First-principles data

amorphous-phase Hf₂Si₂O₅N₂, one Ar atom, at one cell's bottleneck, in a ring of 2 Hf, 4 Si, 2 N and 4 O atoms, centred 1.83 Å from the nearest atom of the undisturbed glass, closest contact Ar to O 2.43 Å by r²SCAN+rVV10 (remark: a learned potential made the glass) => length of the hop over the barrier 5.9 Å, largest net move of an atom of the glass in the hop over the barrier 0.6 Å, barrier of that single hop from its shallower side (at coarser settings) 1.60 eV, barrier of that single hop from its deeper side (at coarser settings) 2.90 eV